{"formula": "CsCl-type RuSi", "sg": "Pm-3m", "case": "Pb substituting for Si, 1 in 16", "xc": "GGA-PBEsol", "ΔE_sub [eV]": 4.07}
{"formula": "Hf2Co5B4", "sg": "#69", "case": "Au substituting for Co (Au_Co) (site 1 of 3), 1 in 15", "xc": "rMS-RPBEl", "remark": "doubtful: it includes the strain energy of another functional's geometry", "ΔE_sub [eV]": 2.61}
{"formula": "Au3In2Sn", "case": "(010) film, about 8 Å thick (on the ordered crystal's own axes), with Ag for the outermost In", "xc": "HSE", "computed energy gap [eV]": 0.00}
{"formula": "LaCu2GaGe", "sg": "#129", "xc": "r²SCAN", "lattice parameter a [Å]": 4.217, "unit-cell parameter c [Å]": 10.18, "density [g/cm^3]": 7.495, "mean nearest-neighbour (NN) spacing [Å]": 2.609, "shortest interatomic distance [Å]": 2.434}